compound; system; functional; remark; mean distance from H to 2 Zn neighbours (for the defect's H, 64-site cell, one k-point) [Å]
zinc-blende ZnS; V_S-H_i complex, defect charge -1, point group C2v; PBEsol at r2SCAN's lattice; the cell may be too small; 1.714